Ag1 Cu1 N1 (space group P63/mmc)
functional: PBE+D3(BJ)
density of states within about 0.2 eV of the Fermi level: 0.633 states/eV per atom

Co1 Ta2 (space group I4/mcm), +2% equibiaxial strain in (001), other strain components zero
functional: GGA-PBE
density of states within about 0.2 eV of the Fermi level: 0.931 states/eV per atom
mean in-plane stress, positive in tension: 9.523 GPa

Mo1 Nb2 S6 Se2 W1, 2D sheet, in-plane εxx = εyy = +1.5%
functional: GFN1-xTB (tight binding)
density of states within about 0.2 eV of the Fermi level: 0.855 states/eV per atom
energy relative to the unstrained cell: 6.265 meV/atom
mean in-plane stress, positive in tension: 1.178 N/m

Ag4 Bi2 Ca1 (space group R-3m)
functional: GGA-PBE
density of states within about 0.2 eV of the Fermi level: 0.179 states/eV per atom

Nb3NiSi4 (space group Pm)
functional: revPBE
density of states within about 0.2 eV of the Fermi level: 0.495 states/eV per atom

Fe1 Nb1 O6 Pb2 (space group P4/mmm)
functional: GGA-PBE
remark: not the ground state
density of states within about 0.2 eV of the Fermi level: 0.268 states/eV per atom
spin polarisation near the Fermi level: -48.64 %
largest spin moment on one atom: 3.479 μB
observed: PbFe0.5Nb0.5O3 (alloy, rhombohedral perovskite, R3): ordered moment = 2.55 μB (polycrystal, for Fe, 4.2 K, neutron diffraction)

B8 Cr1 W1 (space group C2/m), (010)-plane biaxial strain: +2.4%
functional: WC
density of states within about 0.2 eV of the Fermi level: 0.105 states/eV per atom

Cu1 In2 (space group C2/m)
functional: GGA-PBEsol
density of states within about 0.2 eV of the Fermi level: 0.342 states/eV per atom
mean Fermi velocity: 10.76 10⁵ m/s